Computed values

formula, case, functional, remark, E_FS relative to isolated neutral passivated site + H₂S(g) [eV]
near-interface Si dangling bond with three O neighbours in SiO₂ on the polar 4H-SiC surfaces, "4.6 Å into the amorphous SiO2 from interface 1, the Si face, (0001), of 4H-SiC against SiO2, total charge 0, reaction: Si-H + H2S → Si-SH + H2", hybrid DFT (HSE06), one path at one site in one model; an end point may not be fully relaxed; the path dips below its end; the products have a lower arrangement; not checked against measurements, 0.30